Calculations on rhombohedral Tl₂PbSe₂O₈ in R3̄m with DFT-r2SCAN yield a theoretical density of 6.98 g/cm^3, an energy above the convex hull of competing phases of -11 meV/atom and a cohesive energy per atom of 3.66 eV/atom.

With r²SCAN+rVV10, we obtain for tetragonal CaRbBrCl₂ in P4mm a formation energy of -2.48 eV/atom.

With DFT-PBE, we obtain for Sr2CrTaO6 in I4/m a formation energy of -2.81 eV/atom.

With DFT-r2SCAN, we obtain for orthorhombic Fe₄Mn₂Cs₃As₆ in Immm a theoretical density of 5.19 g/cm^3, a cohesive energy per atom of 3.44 eV/atom and a N(E_F) of 0.318 per eV per atom.

Calculations on Na2MnGeO4 in Pc with DFT-HSE06 yield a calculated smallest direct gap of 3.30 eV.

With r²SCAN+rVV10, we obtain for LiCu3HfS4 in P-43m a formation energy of -0.93 eV/atom.

With HSE06+D3, we obtain for trigonal Mn₂MgP₂ in P3̄m1 a maximum local magnetic moment of 4.05 Bohr magnetons and a volume magnetization μ_0M of 0.00 T.

With DFT-PBE, we obtain for tetragonal Nd₂SrTe₄ in I4̄2d a theoretical density of 6.48 g/cm^3 and an energy above the convex hull of competing phases of 21 meV/atom.